Simulation summary

## KCr3Te3 [P63/m]
r2SCAN results
net moment: 0.0 μB per atom

## RbBiCuCl6 [C2]
r2SCAN+rVV10 results
net moment: 0.1 μB per atom

## KAg2MnCl8 [P-1]
r2SCAN+U+rVV10 results
net moment: 0.0 μB per atom

## MnTiVSe4 [Cm]
r2SCAN results
net moment: 0.0 μB per atom

## Y3SiN [Cmcm]
r2SCAN results
net moment: 0.0 μB per atom

## YMnPd6 [P4/mmm]
r2SCAN results
net moment: 0.0 μB per atom

## GdScV2O8 [I-4m2]
r2SCAN results
net moment: 0.6 μB per atom

## C5H6NO7V3 [P21]
r2SCAN+rVV10 results
net moment: 0.0 μB per atom